Compound & Case & Functional & Remark & Result \\
\hline
the reaction cyclo[CH(SiI2)CHCHCHCH]* → cyclo[CH(SiI)CHCHCHCH]* + I* on Si-terminated TiSi(210) (axes b < c < a) & - & rev-vdW-DF2 & - & stretched I-Si bond length in the TS geometry (bond breaking) 3.14 Å; ν$_{imag}$ of the transition state (magnitude, slab frozen) 35 1/cm; Q$_{ads}$^TS (Bader, net) -1.65 e; ZPE difference between transition state and initial state -0.01 eV \\
free-standing (111) slab of monoclinic (P21/c) HfO$_2$ with 2 cation layers & H$_2$O adsorbed on both faces, 4 per 49 Å² on each & one-shot HSE06 on r2SCAN+rVV10 orbitals and geometries & the same calculation in r2SCAN+rVV10 missed its lab check & γ$_{surf}$ (mean of both faces, relative to the crystal and free H2O at 0 K) -0.1 J m⁻²; average adsorption energy E$_{ads}$ per H$_2$O molecule, referenced to the clean slab (negative if favourable) -1.055 eV \\
amorphous 2:1:1 indium-gallium-zinc oxide & O atom (neighbours Ga at 1.82 Å (which has 4 O), In at 2.10 Å (5 O), In at 2.17 Å (6 O)), pristine, quenched model 5 & HSE06 ΔSCF on r2SCAN geometries & not checked against measurements; a learned potential made the glass & O 1s XPS binding energy shift vs. the mean over O atoms in the defect-free film 0.09 eV \\
gaseous InH2(PH3)⁻ & anion of: dihydrido(phosphine)indium & ωB97M-V//ωB97X-D3(BJ) & - & ground-state multiplicity 1 \\